PBEsol run on W3IrO8 in Immm, no. 71 (remark: doubtful: the cell and its end members may not have kept one structure) finished: alloy formation enthalpy from the P42/mnm parent compounds IrO2 and WO2 = 19.85 meV atom⁻¹